Calculated properties

At the HSE06 on r2SCAN geometries level, Ti-substituted Si (Fd-3m, dopant site fraction 3.12%, dopant density 1.5×10²¹ cm⁻³) (periodically repeated neutral dopants, lattice constants fixed at the undoped r2SCAN values, no SOC) (remark: not checked against measurements; other states lie between the host-like edges) shows a calculated energy gap between the highest occupied and lowest unoccupied bands of the doped cell on the k-point mesh of 1.158 eV. At the r2SCAN level, 3C-SiC (F-43m) at a substitutional Mg doping level of 7.6×10²⁰/cm³ (1.56% of C sites) (periodic dopant array, charge state q = 0, cell fixed to the undoped r2SCAN lattice, local symmetry 3m, no SOC) (remark: not checked against measurements; another form is close in energy, and other methods may prefer it; other states lie between the host-like edges) shows a calculated energy gap between the highest occupied and lowest unoccupied bands of the doped cell on the k-point mesh of 0.267 eV. At the TASK on r2SCAN geometries level, heavily vanadium-doped 3C-SiC (F-43m, doping concentration 3.0×10²¹ cm⁻³, 6.25% Si-site substitution) (periodic dopant array, charge state q = 0, cell fixed to the undoped r2SCAN lattice, local symmetry -42m, no SOC) (remark: not checked against measurements; another form is close in energy, and other methods may prefer it; other states lie between the host-like edges) shows a calculated energy gap between the highest occupied and lowest unoccupied bands of the doped cell on the k-point mesh of 0.446 eV. According to TASK on r2SCAN geometries, 4H-SiC (P63mc) with Cd on 6.25% of the C sites (3.0×10²¹ cm⁻³) (periodic array of neutral dopants, site beside 4 Si (hexagonal), at the undoped r2SCAN lattice, site symmetry 3m, no spin-orbit coupling) (remark: not checked against measurements; the structure may be peculiar to so small a cell; another form is close in energy, and other methods may prefer it) has a calculated energy gap between the highest occupied and lowest unoccupied bands of the doped cell on the k-point mesh of 0.159 eV. At the HSE06 on r2SCAN geometries level, GaN (P63mc) with Ti on 2.78% of the Ga sites (1.2×10²¹ cm⁻³) (periodic array of neutral dopants, at the undoped r2SCAN lattice, site symmetry m, no spin-orbit coupling) (remark: not checked against measurements; another form is close in energy, and other methods may prefer it; other states lie between the host-like edges) shows a calculated energy gap between the highest occupied and lowest unoccupied bands of the doped cell on the k-point mesh of 0.757 eV.